Calculated properties

formula	symmetry	functional	computed bandgap energy [eV]
triclinic Ag16RhB15O32	P1, No. 1	r2SCANh	1.51
triclinic BaVO3	P1, No. 1	r2SCAN+U	0.69